DFT results

| compound | system | theory | remark | result |
|---|---|---|---|---|
| amorphous In-Ga oxide (In:Ga = 2:1) | O atom (bonded to 4 In; 3.95 Å from the defect) at an O vacancy (charge 0; the missing O was bonded to 2 In and 1 Ga; nearest metals Ga at 1.7 Å, In at 1.9 Å, In at 2.4 Å, In at 3.0 Å and Ga at 3.1 Å) | r²SCAN | not checked against measurements; a learned potential made the glass; with the core hole its sign may differ | initial-state contribution to the O 1s binding energy shift from the average over O atoms in the defect-free film 0.02 eV; change in the atom's initial-state O 1s binding energy on introducing the defect -0.17 eV |
| hydroxylated (101) surface of α-cristobalite SiO2, 4.9 OH nm⁻², all single silanols | reaction O-SiH2(NHtBu)* + O3 → O-SiH(NHtBu)(OOOH)* (oxidant's insertion; following O-H* + SiH2(NHtBu)2 → O-SiH2(NHtBu)* + tBuNH2; the grafted Si is bonded to one O of the surface), in-plane supercell area 1.63 nm² | r2SCAN+rVV10 | - | r(Si-O), bond formed, in the product geometry 1.69 angstrom; r(H-O), bond formed, in the product geometry 0.97 angstrom |
| short-circuited TaN(111)/Al0.86B0.14N(0001)/TaN(111) capacitor with a wurtzite film and N-terminated electrodes | 8 cation monolayers, zigzag-chain minority-cation order, rs-TaN epitaxially strained to the film, single-domain state | r2SCAN+rVV10 | not checked against measurements | lower principal value of the electrode's lattice-mismatch strain when fitted to the film (positive if stretched) -2.4 %; highest eigenvalue of the in-plane strain tensor of the electrode matched to the film (tension positive) -2.1 % |
| amorphous In-Ga oxide (In:Ga = 1:2) | H atom (neighbours Ga at 1.63 Å (which has 3 O), In at 1.87 Å (4 O); nearest O at 2.48 and 2.66 Å) at interstitial H (charge -1; as H on metal; nearest metals Ga at 1.6 Å, In at 1.9 Å, Ga at 2.9 Å, Ga at 3.3 Å and In at 3.6 Å) | LAK on r2SCAN geometries | such values missed their lab check, which had only other elements; a learned potential made the glass; usually not the lowest form at this charge | quadrupolar coupling C_Q(²H) 0.078 MHz; electric field gradient asymmetry parameter 0.38 |